{"formula": "substitutional nitrogen impurity (N_O) in low-density (5.53 g cm⁻³) amorphous InGaZnO4", "case": "O site, original bond lengths 1.90 Å (Ga), 2.02 Å (Zn), 2.11 Å (In), 2.12 Å (Zn)", "xc": "HISS", "remark": "a learned potential made the glass; not checked against measurements, and a related check on crystals missed; a single hole may be bound too weakly; one site in one model", "effective U parameter (correlation energy) [eV]": -0.51}
{"formula": "amorphous SiO2 with 4.1×10¹⁴ OH/cm²", "case": "reaction C3H9Si* + H2 → C3H10Si + H* at a full inhibitor layer of (dimethylamino)trimethylsilane (bound by SiMe3(NMe2) + H* → SiC3H9* + C2H7N; 2.8 per nm²), supercell area 1.45 nm², p_gas = 10 Pa", "xc": "transition-state theory on optB88-vdW//r²SCAN+rVV10", "remark": "r2SCAN+rVV10 missed its lab check on layers' densities and losses; one patch of a glass that a learned potential made; the loss may only thin the layer; the slab has a lower form", "log10(net TOF / s⁻¹) at 150 °C, without competing reactions": -26.6, "log10(net TOF / s⁻¹) at 250 °C, without competing reactions": -21.0, "log10(net TOF / s⁻¹) at 350 °C, without competing reactions": -17.1, "log10(net TOF / s⁻¹) at 450 °C, without competing reactions": -14.4}
{"formula": "NH3(ads) → NH2(ads) + H(ads) on acetylacetonate-covered Ru(0001) (2.5 ligands/nm²)", "case": "1.59 nm² cell, acac: acetylacetonate", "xc": "r²SCAN+rVV10//rev-vdW-DF2", "remark": "the same calculation in rev-vdW-DF2 missed its lab check on clean surfaces' barriers; the barrier may be too high, as the path starts above the reactants' lowest state", "forward barrier E_a,fwd, referenced to the adsorbed reactant [eV]": 1.68, "reverse activation energy relative to the separately adsorbed products [eV]": 1.72, "E_TS − E(gas-phase reactant) [eV]": 0.19}
{"formula": "Nb3Si2", "sg": "P4/mbm", "case": "relaxed using the r2SCAN functional", "xc": "HSE06 + Boltzmann transport with a constant relaxation time", "remark": "the same calculation in r2SCAN missed its lab check on Hall coefficients for a constant mean free path", "initial slope dρ_H/dB of the ordinary Hall resistivity for B ∥ a at 295 K (negative if electron-like) [×10⁻¹⁰ m³/C]": -4.30, "low-field ordinary Hall coefficient R_H at 295 K for B ∥ c [×10⁻¹⁰ m³/C]": -5.60, "ordinary R_H at 295 K (low-field limit, directional average, negative if electron-like) [×10⁻¹⁰ m³/C]": -4.74}